Simulation summary

## zirconium(IV) molybdate (ZrMo2O8) [#12], valence-band holes
HSE06 + spin-orbit coupling results
Seebeck coefficient S at T = 900 K and doping concentration 1e+18 cm⁻³: 816 uV/K
Seebeck coefficient S at T = 900 K and doping concentration 1e+19 cm⁻³: 617 uV/K
Seebeck coefficient S at T = 900 K and doping concentration 1e+20 cm⁻³: 419 uV/K
Seebeck coefficient S at T = 900 K and doping concentration 1e+21 cm⁻³: 226 uV/K

## kesterite-type copper magnesium tin selenide, negative charge carriers (e⁻)
r²SCAN + spin-orbit coupling results
remark: The undoped crystal's own electrons and holes change the coefficient by 10 μV/K or more up to 10¹⁸ per cm³ at 600 K and up to 10¹⁹ at 900 K, and the second set's often at heavier doping and lower temperature too. Those values hang on the gap, and on giving electrons and holes the same relaxation time. r2SCAN usually makes a gap too narrow. HSE06 gives these bands a gap of 0.93 eV
peak relaxation-time-normalized power factor at 300 K with S at least 100 μV K⁻¹ in absolute value: 0.93 ×10¹⁰ W/(m K² s)
peak relaxation-time-normalized power factor at 600 K with S at least 100 μV K⁻¹ in absolute value: 12 ×10¹⁰ W/(m K² s)

## PtS [P42/m]
HSE06 + spin-orbit coupling results
intrinsic σ/τ along the a axis at 600 K: 0.00011 ×10¹⁸ per Ω m s
intrinsic σ/τ along the a axis at 900 K: 0.0097 ×10¹⁸ per Ω m s
intrinsic c-axis conductivity per unit relaxation time (σ_c/τ) at T = 600 K: 4.4e-05 ×10¹⁸ per Ω m s
intrinsic c-axis conductivity per unit relaxation time (σ_c/τ) at T = 900 K: 0.0049 ×10¹⁸ per Ω m s

## hexagonal perovskite rubidium nickel trichloride
r²SCAN+U results
Ni–Cl nearest-neighbor distance: 2.42 Å
Rb–Cl nearest-neighbor distance: 3.50 Å

## BaV2O6 [P-31m], holes
r²SCAN + spin-orbit coupling results
peak relaxation-time-normalized power factor at 300 K with S at least 100 μV K⁻¹ in absolute value: 4.4 ×10¹⁰ W/(m K² s)

## ordered Sc0.5Al0.5N [#26], negative charge carriers (e⁻)
PBEsol on HSE06 bands results
remark: Along at least one direction, the mobility isn't converged; The power factor isn't converged with the carriers' mesh of wavevectors
transport effective mass at 300 K: 0.80 m0
DOS effective mass including valley degeneracy at 300 K: 0.82 m0
band-edge effective density of states at T = 300 K: 1.9 ×10¹⁹ per cm³
modeled Seebeck coefficient at a carrier concentration of 1 × 10¹⁸ cm⁻³ and 300 K: -460 uV/K
electronic dielectric constant: 5.10
static dielectric constant: 11.8

## BaRu4P12 [#204]
r2SCAN results
plasma energy ħω_p: 1.7 eV
Fermi velocity v_F (rms): 0.31 ×10⁶ m/s
ħω_ln: 28 meV
α²F(ω)/ω-weighted RMS phonon energy: 33 meV
EPC constant λ × second moment of the phonon energy ⟨ω²⟩: 260 meV²
λ-weighted median phonon energy: 36 meV

## indium orthotantalate (InTaO4) [#65], valence-band holes
r²SCAN + spin-orbit coupling results
Seebeck coefficient S at T = 900 K and doping concentration 1e+18 cm⁻³: 767 uV/K
Seebeck coefficient S at T = 900 K and doping concentration 1e+19 cm⁻³: 569 uV/K
Seebeck coefficient S at T = 900 K and doping concentration 1e+20 cm⁻³: 374 uV/K
Seebeck coefficient S at T = 900 K and doping concentration 1e+21 cm⁻³: 205 uV/K

## FeAsTe [P21/c], at 600 K
r2SCAN results
third- to second-order force ratio F_3/F_2 in percent at classical thermal displacements: 16
100 × τ_4ph⁻¹/τ_total⁻¹ for heat-carrying modes: 4
percentage of κ_lat carried by phonon coherences: 2

## NiIr2F9 [#150]
r²SCAN+U results
remark: may be too low, without LO-TO splitting
max. phonon frequency: 655 1/cm

## zinc metaarsenite (ZnAs2O4) [#135], T = 300 K
r2SCAN results
κ_L,a: 1.9 W/(m K)
κ_lat (b axis): 1.9 W/(m K)
κ_L,c: 5.2 W/(m K)

## Ba4PtTi2O10 [#64]
r2SCAN results
electronic dielectric constant: 4.60
ε_ion: 20.5
refraction index: 2.14
birefringence Δn: 0.084
normal-incidence reflectance below the band gap: 0.132
clamped-ion polarisability: 33.1 Å³ per formula unit

## hafnium tritelluride (HfTe3) [#11]
r²SCAN+rVV10 results
vibrational free energy at 50 K: 19 meV atom⁻¹
vibrational free energy at 100 K: 12 meV atom⁻¹
vibrational free energy at 200 K: -16 meV atom⁻¹
vibrational free energy at 298 K: -56 meV atom⁻¹
vibrational free energy at 600 K: -223 meV atom⁻¹
vibrational free energy at 1000 K: -504 meV atom⁻¹

## MgNiSiO4 [Pnma], at 300 K
r²SCAN+U results
third- to second-order force ratio F_3/F_2 in percent at classical thermal displacements: 14
100 × τ_4ph⁻¹/τ_total⁻¹ for heat-carrying modes: 4
percentage of κ_lat carried by phonon coherences: 4

## Gd3Bi5O12 [#217], T = 300 K
r2SCAN results
phonon frequency below which 50% of the heat is carried for a grain size of 100 nm: 31 1/cm
phonon frequency below which 90% of the heat is carried for a grain size of 100 nm: 180 1/cm

## grossite monocalcium dialuminate, T = 600 K
r2SCAN results
third- to second-order force ratio F_3/F_2 in percent at classical thermal displacements: 20
100 × τ_4ph⁻¹/τ_total⁻¹ for heat-carrying modes: 13
percentage of κ_lat carried by phonon coherences: 20